At the PBEsol ΔSCF on r2SCAN+rVV10 geometries level, a surface Cu atom (bonded to 9 Cu, and to F of the adsorbate; level with the adsorbate-free surface's top heavy atom; one of 3 alike) beside reacted FNO (split into F (on Cu) and NO (on Cu)) on bare Cu(111) (coverage 1.14 per nm²) (remark: its lab check passed, but had no case like this; other products may be lower) shows a binding energy of the Cu 2p3/2 photoemission line (zero at the Fermi level, calibrated using one measured line) of 932.36 eV and a Cu 2p3/2 binding energy shift relative to the substrate peak of -0.45 eV.